atomic O on the Si-terminated hexagonal MoSi2(10-11) surface, least strongly bound atom of the O adlayer (9.8 nm⁻², 7 per cell), lowest-energy site, other adatoms remaining on the surface / rev-vdW-DF2 (remark: the layer reconstructs the surface, and other reconstructions may be lower) / largest atomic displacement in the host lattice caused by all the cell's oxygen atoms together: 1.52 Å / total host strain energy E_strain from all O atoms in the cell: 4.29 eV
subsurface interstitial O under the stepped Ir(211) surface, 1.4 O atoms/nm², most stable site 2.15 to 4.3 Å deep / rev-vdW-DF2 / max. host atom displacement: 0.34 Å / host-lattice strain energy: 2.34 eV
subsurface interstitial F under the Ru/Si-terminated CsCl-type RuSi(110) surface, the most weakly bound atom of an adsorbed layer of 9.6 F atoms/nm² (7 per cell), with the others left on the surface, most stable site 2.15 to 4.3 Å deep / rev-vdW-DF2 / largest atomic displacement in the host lattice caused by all the cell's fluorine atoms together: 1.11 Å / total host strain energy E_strain from all F atoms in the cell: 7.02 eV
interstitial S in the subsurface of Si-terminated NbSi2(10-12), S in its lowest-energy position at depths up to 2.15 Å, 1.0 atoms nm⁻² / rev-vdW-DF2 (remark: a host atom moved far off its site; metastable, as a structure with a displaced host atom lies over 1 eV lower) / max. host atom displacement: 1.23 Å / host-lattice strain energy: 4.23 eV
the transition state for diffusion of N into the stepped Mo(321) surface, the most weakly bound atom of an adsorbed layer of 10.8 N atoms/nm² (6 per cell), with the others left on the surface, between its most stable site on the surface and that up to 2.15 Å deep / rev-vdW-DF2 (remark: a whole plane shifted sideways, so it may depend on the slab's size) / largest atomic displacement in the host lattice caused by all the cell's nitrogen atoms together: 1.60 Å / total host strain energy E_strain from all N atoms in the cell: 6.69 eV
interstitially dissolved C in the subsurface region of Ti5Si3(0001) terminated by Si and Ti, 2.1 carbon atoms per nm², in the most stable of the sites lying 2.15 to 4.3 Å under the surface / rev-vdW-DF2 / max. host atom displacement: 0.08 Å / host-lattice strain energy: 0.17 eV
H in a subsurface interstitial site of stepped Rh(211), H in its lowest-energy position at depths up to 2.15 Å, 1.4 atoms nm⁻² / rev-vdW-DF2 / max. host atom displacement: 0.09 Å / host-lattice strain energy: 0.15 eV